First-principles data

When ordered ZnS<sub>0.5</sub>Se<sub>0.5</sub> [P3m1, #156] (P3m1-ordered, unlike-pair fraction 12%) is calculated with DFT (PBE) (remark: doubtful: it includes the strain energy of another functional's geometry), the E − E(P3m1 order, 38% unlike pairs) is -0.387 meV atom⁻¹.